Simulation summary

## YPdAl4Ge2 in R-3m
r2SCAN meta-GGA results
density ρ: 4.80 g/cm^3
energy relative to competing phases: -53 meV/atom
cohesion energy: 4.40 eV per atom
electronic density of states at the Fermi level N(E_F): 0.19 per eV per atom

## tetragonal WSi2 (001) grown on orthorhombic LaInO3 (100)
r2SCAN+rVV10 results
shortest distance across the interface: 1.65 Å
interface dipole: 1.23 eV

## cubic ThGe (100) grown on cubic AgSbF6 (100)
r2SCAN+rVV10 results
shortest distance across the interface: 2.43 Å
interface dipole: -1.26 eV

## β-gallia-type Al2O3 (100)–TiAl (101) interface
r2SCAN+rVV10 results
remark: this method failed a lab check: a work of adhesion's change between two substrates
W_sep: 0.820 J m⁻²
W_ad (capped at 2γ_metal): 0.825 J m⁻²
equilibrium wetting angle θ_eq: 127 deg

## HfO2 covered by Rh3Al
r2SCAN with HSE06 band edges results
remark: a learned potential made the glass; doubtful
hole injection barrier: 3.35 eV

## cubic CaO (100)/cubic BeS (100) heterojunction
r2SCAN+rVV10 with HSE06 band edges results
valence band offset (CaO relative to BeS): -1.55 eV
conduction band offset (CaO relative to BeS): -0.316 eV

## cubic Rb2PbCl6 (100) contacted by orthorhombic ZrSi2 (010)
r2SCAN+rVV10 with HSE06 band edges results
remark: this method failed a lab check: a barrier's change between two metals on one substrate
electron injection barrier: 0.384 eV
hole injection barrier: 1.89 eV

## hexagonal Co (0001) grown on cubic Cu (111), lattice match 2
r2SCAN+rVV10 results
W_sep: 3.56 J m⁻²
shortest distance across the interface: 2.33 Å
work function difference (Co minus Cu): 0.0133 eV